[PBE] Bi₂VMn [P3̄m1, no. 164]: density of states within about 0.2 eV of the Fermi energy = 0.926 states/eV per atom, Fermi velocity averaged over the Fermi surface = 2.748 10⁵ m/s, spin polarization around the Fermi energy = 44.17 %, maximum site-projected spin moment = 3.389 μ_B